DFT results

* bare Cu(111), surface Cu atom (bonded to H and 9 Cu; level with the adsorbate-free surface's top heavy atom; one of 2 alike) beside the adsorbed product of the step GeH4 → GeH3* + H*, coverage 1.14 per nm²: r2SCAN ΔSCF on r2SCAN+rVV10 geometries (remark: its lab check passed, but had no case like this; the product may have lower forms) Cu 2p3/2 BE (vs. EF, one-point calibration to experiment) 932.71 eV, Cu 2p3/2 core-level shift with respect to the substrate line -0.09 eV, initial-state Cu 2p3/2 chemical shift referenced to the substrate signal -0.13 eV, relaxation contribution to the Cu 2p3/2 chemical shift with respect to the substrate peak 0.04 eV